Calculated properties

| Formula | Symmetry | Case | Functional | Remark | ³³S HFC tensor principal component (smallest in magnitude) [MHz] | ³³S A-tensor eigenvalue with the middle absolute value [MHz] | ³³S A-tensor eigenvalue with the largest absolute value [MHz] |
|---|---|---|---|---|---|---|---|
| zinc(II) oxide (ZnO) | - | Cu_Zn-S_O pair, charge +1, spin 1, about Cs symmetry, nucleus: S with 1 Cu at 2.24 Å and 3 Zn at 2.29 Å, part of the defect, 2.24 Å from the atom with the most spin | hybrid DFT (HSE06) | the isotropic part lacks core polarization | -2.67 | -4.66 | 56.0 |
| monoclinic hafnium dioxide | P2_1/c | La_Hf-S_O pair, charge 0, spin 1/2, on the O site with 3 Hf at a mean 2.08 Å, about C1 symmetry, nucleus: S with 2 O at 2.32 to 2.55 Å, 3 Hf at 2.45 to 2.74 Å and 1 La at 2.94 Å, part of the defect and with the most spin | hybrid DFT (HSE06) | this charge is never the stable one; the isotropic part lacks core polarization | -23.0 | -23.5 | 152 |
| diamond cubic Si | Fd-3m | In on Si's site next to S on Si's site, charge 0, spin 1/2, about C3v symmetry, nucleus: S with 3 Si at 2.38 to 2.39 Å and 1 In at 2.69 Å, part of the defect, 2.38 Å from the atom with the most spin | hybrid DFT (HSE06) | probably depends on the cell's size; the isotropic part lacks core polarization | 246 | 246 | 254 |